Computed values

fluorinated (-111) surface of monoclinic HfO<sub>2</sub> with 18.3 fluorine atoms per square nanometer, recoil ejection of HfF from the surface, kick along the outward normal to the group HfF as a whole with ligands that it shared with its neighbours, which has 3 Hf-O, 3 Hf-F and 1 F-Hf bonds to the surface and whose Hf lies 2.23 Å below the highest atom, 1.31 nm² cell at 0 K, one trajectory after a recoil of 22.28 eV, the departing fragment being the kicked atoms with any ligands that hung on them, less any that have broken away by r2SCAN molecular dynamics → rise of the departing fragment at 103.39 fs 3.53 angstrom, rise of the departing fragment at 127.19 fs 4.03 angstrom, rise of the departing fragment at 151.1 fs 4.51 angstrom, rise of the departing fragment at 179.19 fs 5.04 angstrom, rise of the departing fragment at 206.18 fs 5.53 angstrom, rise of the departing fragment at 233.1 fs 6.01 angstrom
α-Al<sub>2</sub>O<sub>3</sub>(0001), initially bare, with O replaced by 2 F at 5.1 per nm², recoil ejection of AlF from the surface, kick along the outward normal to the group AlF as a whole, which has 2 Al-O and 2 Al-F bonds to the surface and whose Al lies 1.15 Å below the highest atom, 1.37 nm² cell at 0 K, one trajectory after a recoil of 7.644 eV, the departing fragment being the kicked atoms with any ligands that hung on them, less any that have broken away by r2SCAN molecular dynamics (remark: may be off, as the trajectory didn't conserve energy well) → rise of the departing fragment at 231.74 fs 3.51 angstrom
reconstructed amorphous SiO<sub>2</sub> with OH, plus 1.4 HCl per nm², recoil ejection of SiCl(OH) from the surface, kick along the outward normal to the group SiCl(OH) as a whole, which has 2 Si-O bonds to the surface and whose Si lies 2.65 Å below the highest atom, 1.45 nm² cell at 0 K, one trajectory after a recoil of 17.84 eV, the departing fragment being the kicked atoms with any ligands that hung on them, less any that have broken away by r2SCAN molecular dynamics (remark: may be off, as the trajectory didn't conserve energy well; a learned potential made the glass) → rise of the departing fragment at 170.2 fs 3.51 angstrom
O/W(110) at a coverage of 1.2 atoms/nm², recoil ejection of WO from the surface, kick along the outward normal to the group WO as a whole with ligands that it shared with its neighbours, which has 10 W-W and 2 O-W bonds to the surface and whose W lies 1.16 Å below the highest atom, 0.85 nm² cell at 0 K, one trajectory after a recoil of 11.56 eV, the departing fragment being the kicked atoms with any ligands that hung on them, less any that have broken away by r2SCAN molecular dynamics → rise of the departing fragment at 16.13 fs 0.52 angstrom, rise of the departing fragment at 33.46 fs 1.03 angstrom, rise of the departing fragment at 54.46 fs 1.55 angstrom, rise of the departing fragment at 78.46 fs 2.05 angstrom, rise of the departing fragment at 105.46 fs 2.55 angstrom, rise of the departing fragment at 138.46 fs 3.00 angstrom
monoclinic ZrO<sub>2</sub> (-111) slab, initially bare and then modified by exchanging O for 2 Br (6.8 per nm²), recoil ejection of ZrBr3 from the surface, kick along the outward normal to the group ZrBr3 as a whole, which has 3 Zr-Br bonds to the surface and whose Zr lies 2.12 Å below the highest atom, 1.33 nm² cell at 0 K, one trajectory after a recoil of 2.348 eV, the departing fragment being the kicked atoms with any ligands that hung on them, less any that have broken away by r2SCAN molecular dynamics (remark: may be off, as the trajectory didn't conserve energy well) → rise of the departing fragment at 545.03 fs 3.50 angstrom, rise of the departing fragment at 701.02 fs 4.00 angstrom
initially bare Al(111), then modified (added Cl: 3.6 per nm²), recoil ejection of AlCl from the surface, kick along the outward normal to the group fragment of 1 Al and 1 Cl as a whole, which has 2 Al-Al and 2 Al-Cl bonds to the surface and whose Al lies 1.65 Å below the highest atom, 0.83 nm² cell at 0 K, one trajectory after a recoil of 2.249 eV, the departing fragment being the kicked atoms with any ligands that hung on them, less any that have broken away by r2SCAN molecular dynamics → rise of the departing fragment at 21.87 fs 0.55 angstrom, rise of the departing fragment at 44.15 fs 1.00 angstrom, rise of the departing fragment at 102.58 fs 1.50 angstrom, rise of the departing fragment at 231.14 fs 2.01 angstrom